First-principles data

## an O vacancy in amorphous InGaZnO4 (cooled at 270 K/ps), 168-atom sample no. 8
DFT-r2SCAN results
remark: a learned potential made the glass; not checked against measurements; the RPA puts such levels lower in energy; corrected for the glass's own relaxation
transition level below conduction band (+2/0, between each charge's most stable site): -0.16 eV

## V_O defect in amorphous In-Ga-Zn oxide, In/Ga/Zn = 2/1/2, 3 sites averaged, 2 In and 2 Zn around the O site
DFT-HSE06 results
remark: a learned potential made the glass; not checked against measurements; the RPA puts such levels lower in energy; leaves out sites that trap nothing; some of its traps are shallow in r2SCAN, and may ionise in a larger cell
transition level below conduction band (+2/0): -0.73 eV
transition level below conduction band (+2/0, after any downhill hop at each charge): -0.73 eV
transition level below conduction band (+2/0, with both charges kept at one site): -0.20 eV

## amorphous indium gallium zinc oxide (In:Ga:Zn = 4:2:3 in atomic ratio) with interstitial oxygen, at a site where it rests at charge 0 as a peroxide ion, with O bonded to In at 2.12 Å, In at 2.20 Å, In at 2.55 Å, and O bonded to Zn at 1.94 Å, In at 2.18 Å, Ga at 2.23 Å
HISS results
remark: a learned potential made the glass; not checked against measurements, and a related check on crystals missed; a single hole may be bound too weakly; one site in one model; includes a lasting rearrangement of the glass
transition level below conduction band (0/-1): 0.64 eV
transition level below conduction band (-1/-2): 1.75 eV
transition level above valence band (0/-1): 2.68 eV
transition level above valence band (-1/-2): 1.56 eV

## interstitial H in amorphous In-Ga-Zn oxide (In:Ga:Zn = 2:1:1), mean over sites
DFT-HSE06 results
remark: a learned potential made the glass; not checked against measurements; the RPA puts such levels lower in energy; some of its traps are shallow in r2SCAN, and may ionise in a larger cell
transition level below conduction band (+1/-1): -0.77 eV
transition level below conduction band (+1/-1, after any downhill hop at each charge): -0.79 eV

## defect of charge +2 consisting of holes self-trapped as a peroxide in an amorphous oxide of indium, gallium and zinc in the atomic ratio 3:1:1, residing within a few Å of an O atom with states at the top of the valence band, original first shell: Zn at 1.87 Å, Ga at 1.92 Å, In at 2.03 Å
DFT-r2SCAN results
remark: a learned potential made the glass; not checked against measurements, and a related check on crystals missed; one site in one model
transition level below conduction band (+2/0): 0.92 eV
transition level above valence band (+2/0): 0.02 eV

## interstitial O in amorphous In-Ga-Zn oxide (In:Ga:Zn = 1:3:2), at a site where it rests at charge 0 as a peroxide ion, with O bonded to Ga at 1.92 Å, Zn at 2.12 Å, and O bonded to Ga at 1.89 Å, Zn at 2.00 Å
DD-PBE0 results
remark: a learned potential made the glass; not checked against measurements, and a related check on crystals missed; one site in one model
transition level below conduction band (0/-2): 1.57 eV
transition level above valence band (0/-2): 2.39 eV

## single O$_{2}$ molecule in an interstitial position in amorphous 5:1 In-Zn oxide, at a site beside a void where it rests at charge 0 as a triplet O2 molecule, with O bonded to In at 2.65 Å, and O bonded to In at 2.54 Å
DFT-r2SCAN results
remark: a learned potential made the glass; not checked against measurements, and a related check on crystals missed; one site in one model
transition level below conduction band (0/-2): 0.03 eV
transition level below conduction band (0/-1): 0.50 eV
transition level below conduction band (-1/-2): -0.44 eV

## an interstitial O2 molecule in amorphous In-Ga oxide (In:Ga = 1:5), at a site beside a void where it rests at charge 0 as a triplet O2 molecule, with O bonded to no metal, and O bonded to no metal
HISS results
remark: a learned potential made the glass; not checked against measurements, and a related check on crystals missed; one site in one model; includes a lasting rearrangement of the glass
transition level below conduction band (0/-2): 1.34 eV
transition level below conduction band (-1/-2): 1.21 eV

## amorphous indium gallium zinc oxide (In:Ga:Zn = 10:1:1 in atomic ratio) with interstitial oxygen, peroxide site, bond lengths at q = 0: O(1)–Zn 2.00 Å, O(1)–In 2.14 Å, O(2)–In 2.17 and 2.41 Å
DFT-HSE06 results
remark: a learned potential made the glass; not checked against measurements, and a related check on crystals missed; a single hole may be bound too weakly; one site in one model; a lower form of another sort isn't counted
transition level below conduction band (0/-1): 0.21 eV
transition level below conduction band (-1/-2): 0.95 eV
transition level above valence band (0/-1): 1.80 eV
transition level above valence band (-1/-2): 1.06 eV

## nitrogen substituting for oxygen in amorphous indium zinc oxide with In:Zn = 1:2, 3-fold O site, pre-defect bonds to Zn of 1.86/1.90/1.90 Å
DFT-HSE06 results
remark: a learned potential made the glass; not checked against measurements, and a related check on crystals missed; the RPA puts such levels lower in energy; one site in one model
transition level below conduction band (+1/-1): 0.41 eV

## O$_{2}$_i molecule in a-In-Ga-Zn-O at an In:Ga:Zn atomic ratio of 4:1:1, site next to a void, relaxing at q = 0 to triplet O$_{2}$ with no O–metal bonds
DFT-r2SCAN results
remark: a learned potential made the glass; not checked against measurements, and a related check on crystals missed; one site in one model
transition level below conduction band (0/-2): 0.40 eV
transition level below conduction band (0/-1): 0.28 eV
transition level below conduction band (-1/-2): 0.53 eV

## H_i in a-In-Zn-O (In:Zn = 1:5), model 3 (150 atoms/cell)
DFT-r2SCAN results
remark: a learned potential made the glass; not checked against measurements; the RPA puts such levels lower in energy; the trap may ionise in a larger cell
transition level below conduction band (+1/-1, between each charge's most stable site): -0.68 eV

## Cl on O's site in amorphous In-Zn oxide (In:Zn = 2:1), at an O site originally bonded to Zn at 2.07 Å, Zn at 2.10 Å, In at 2.17 Å, In at 2.32 Å
DD-PBE0 results
remark: a learned potential made the glass; not checked against measurements; one site in one model; includes a lasting rearrangement of the glass
transition level below conduction band (+1/-1): -1.34 eV

## O_i in a-Ga-Zn-O (Ga:Zn = 1:5), peroxo species when q = 0, r(O–Zn) = 1.90, 1.97 Å and, for the partner atom, r(O′–Zn) = 2.07, 2.08 Å
DFT-r2SCAN results
remark: a learned potential made the glass; not checked against measurements, and a related check on crystals missed; the RPA puts such levels lower in energy; one site in one model
transition level below conduction band (0/-2): 0.87 eV

## O_i in a-Ga-Zn-O (Ga:Zn = 2:1), site with a peroxide configuration at q = 0, one O bonded to two Ga (1.85, 1.97 Å), the other to Zn (2.03 Å) and Ga (2.13 Å)
HSE06 (relaxed in HSE06) results
remark: a learned potential made the glass; not checked against measurements, and a related check on crystals missed; the RPA puts such levels lower in energy; one site in one model
transition level below conduction band (0/-2): 1.49 eV

## chlorine substituting for oxygen in amorphous indium zinc oxide with In:Zn = 1:3, site: O, original first shell: 3 Zn at 1.98/2.03/2.04 Å + 1 In at 2.06 Å
DFT-HSE06 results
remark: a learned potential made the glass; not checked against measurements; one site in one model; the ion has left its site, so it's more like an interstitial near a neutral vacancy
transition level below conduction band (+1/-1): -0.71 eV

## amorphous indium gallium zinc oxide (In:Ga:Zn = 2:1:3 in atomic ratio) with interstitial oxygen, at a site where it rests at charge 0 as a peroxide ion, with O bonded to Zn at 2.01 Å, Zn at 2.01 Å, Zn at 2.05 Å, and O bonded to Zn at 1.92 Å, In at 2.20 Å
HSE06 (relaxed in HSE06) results
remark: a learned potential made the glass; not checked against measurements, and a related check on crystals missed; the RPA puts such levels lower in energy; one site in one model
transition level below conduction band (0/-2): 0.90 eV

## peroxide O-O dimer (self-trapped holes, defect charge +2) in amorphous In-Ga-O (3:1 In:Ga), within a few Å of an O site at E$_{V}$, initially d(O–Ga) = 1.81 Å and d(O–In) = 2.08, 2.09 Å
DD-PBE0 results
remark: a learned potential made the glass; not checked against measurements, and a related check on crystals missed; one site in one model
transition level below conduction band (+2/0): 1.61 eV
transition level above valence band (+2/0): 1.39 eV

## interstitial O in amorphous In-Ga-Zn oxide (In:Ga:Zn = 5:1:6), at a site where it rests at charge 0 as a peroxide ion, with O bonded to In at 2.17 Å, Zn at 2.21 Å, In at 2.55 Å, and O bonded to In at 2.13 Å, In at 2.38 Å, In at 2.41 Å
HSE06 (relaxed in HSE06) results
remark: a learned potential made the glass; not checked against measurements, and a related check on crystals missed; one site in one model
transition level below conduction band (0/-1): 0.30 eV
transition level below conduction band (-1/-2): 0.76 eV
transition level above valence band (0/-2): 1.60 eV
transition level above valence band (0/-1): 1.83 eV
transition level above valence band (-1/-2): 1.37 eV

## amorphous indium gallium zinc oxide (In:Ga:Zn = 1:4:1 in atomic ratio) with interstitial oxygen, site hosting a peroxo group at defect charge 0, one O having Ga neighbors at 1.92 and 1.95 Å, its partner Ga at 2.03 Å and Zn at 2.06 Å
HSE06 (relaxed in HSE06) results
remark: a learned potential made the glass; not checked against measurements, and a related check on crystals missed; one site in one model
transition level below conduction band (0/-1): 0.70 eV
transition level below conduction band (-1/-2): 1.32 eV
transition level above valence band (0/-2): 2.06 eV
transition level above valence band (0/-1): 2.37 eV
transition level above valence band (-1/-2): 1.75 eV

## fluorine incorporated in place of oxygen in the amorphous In$_{2}$O$_{3}$ network, 4-fold O site, pre-defect In–O distances 2.06/2.13/2.21/2.44 Å
HSE06 (relaxed in HSE06) results
remark: a learned potential made the glass; not checked against measurements; one site in one model; the ion has left its site, so it's more like an interstitial near a neutral vacancy; includes a lasting rearrangement of the glass
transition level below conduction band (+1/-1): -1.32 eV

## an O vacancy holding one H in amorphous In-Sn-Zn oxide (In:Sn:Zn = 3:1:2), mean over sites
DFT-HSE06 results
remark: a learned potential made the glass; not checked against measurements; the RPA puts such levels lower in energy; some of its traps are shallow in r2SCAN, and may ionise in a larger cell
transition level below conduction band (+1/-1): -1.03 eV
transition level below conduction band (+1/-1, after any downhill hop at each charge): -1.11 eV

## substitutional Cl at the O site in a-InGaZnO with In:Ga:Zn = 2:2:1, O site with d(O–Ga) = 1.86 Å and d(O–In) = 2.09, 2.23 Å in the defect-free cell
DFT-HSE06 results
remark: a learned potential made the glass; not checked against measurements; one site in one model; the ion has left its site, so it's more like an interstitial near a neutral vacancy
transition level below conduction band (+1/-1): -0.51 eV

## interstitial O in amorphous In-Ga-Zn oxide (In:Ga:Zn = 1:3:6), at a site where it rests at charge 0 as a peroxide ion, with O bonded to Ga at 1.95 Å, Zn at 2.00 Å, Zn at 2.23 Å, and O bonded to In at 2.31 Å, In at 2.36 Å
DFT-r2SCAN results
remark: a learned potential made the glass; not checked against measurements, and a related check on crystals missed; a single hole may be bound too weakly; one site in one model; includes a lasting rearrangement of the glass
transition level below conduction band (-1/-2): 1.09 eV
transition level above valence band (-1/-2): 0.31 eV

## substitutional F at the O site in a-InGaZnO with In:Ga:Zn = 5:1:3, in place of an O atom that was bonded to two Zn (1.90, 2.10 Å) and two In (2.11, 2.15 Å)
DD-PBE0 results
remark: a learned potential made the glass; not checked against measurements; one site in one model
transition level below conduction band (+1/-1): -1.08 eV

## amorphous indium gallium zinc oxide (In:Ga:Zn = 1:2:1 in atomic ratio) with interstitial oxygen, at a site where it rests at charge 0 as a peroxide ion, with O bonded to Zn at 2.04 Å, Zn at 2.04 Å, Zn at 2.05 Å, and O bonded to Ga at 2.01 Å, In at 2.20 Å
DFT-r2SCAN results
remark: a learned potential made the glass; not checked against measurements, and a related check on crystals missed; a single hole may be bound too weakly; one site in one model; includes a lasting rearrangement of the glass
transition level below conduction band (-1/-2): 1.19 eV
transition level above valence band (-1/-2): 0.38 eV

## substitutional N at the O site in a-InGaZnO with In:Ga:Zn = 3:1:2, O site, original bond lengths Ga–O 1.85 Å, Zn–O 2.02 and 2.05 Å, In–O 2.11 Å
DFT-HSE06 results
remark: a learned potential made the glass; not checked against measurements, and a related check on crystals missed; a single hole may be bound too weakly; one site in one model; includes a lasting rearrangement of the glass
transition level below conduction band (+1/0): 0.12 eV
transition level above valence band (+1/0): 2.03 eV

## substitutional N at the O site in a-InGaZnO with In:Ga:Zn = 2:3:1, O site with d(O–Ga) = 1.87 Å and d(O–In) = 2.12, 2.14 Å in the defect-free cell
DFT-r2SCAN results
remark: a learned potential made the glass; not checked against measurements, and a related check on crystals missed; a single hole may be bound too weakly; one site in one model
transition level below conduction band (+1/0): 0.45 eV
transition level below conduction band (0/-1): 0.52 eV
transition level above valence band (+1/0): 1.14 eV
transition level above valence band (0/-1): 1.07 eV

## nitrogen incorporated in place of oxygen in the amorphous Ga$_{2}$O$_{3}$ network, 3-fold O site, pre-defect bonds to Ga of 1.90/1.90/1.98 Å
DFT-r2SCAN results
remark: a learned potential made the glass; not checked against measurements, and a related check on crystals missed; a single hole may be bound too weakly; one site in one model
transition level below conduction band (+1/0): 2.18 eV
transition level below conduction band (0/-1): 1.40 eV
transition level above valence band (+1/0): 0.34 eV
transition level above valence band (0/-1): 1.12 eV

## an O vacancy in amorphous In-Ga-Zn oxide (In:Ga:Zn = 1:1:2), mean over 4 sites with 2 In + 2 Zn around the O site
DFT-HSE06 results
remark: a learned potential made the glass; not checked against measurements; the RPA puts such levels lower in energy; some of its traps are shallow in r2SCAN, and may ionise in a larger cell
transition level below conduction band (+2/0): 0.16 eV

## oxygen vacancy in amorphous indium–gallium oxide (In:Ga atomic ratio 1:2), averaged over sites
DFT-HSE06 results
remark: a learned potential made the glass; not checked against measurements; the RPA puts such levels lower in energy; some of its traps are shallow in r2SCAN, and may ionise in a larger cell
transition level below conduction band (+2/0): 0.06 eV
transition level below conduction band (+2/0, after any downhill hop at each charge): -0.10 eV
transition level below conduction band (+2/0, with both charges kept at one site): 0.23 eV